Computed values

Li2MnN2 [Ibam] by r2SCAN+rVV10 → cell volume per atom 9.9 Å3/atom
Y3Ni2Ge3Si [I41md, #109] by r²SCAN → cell volume per atom 19.1 Å3/atom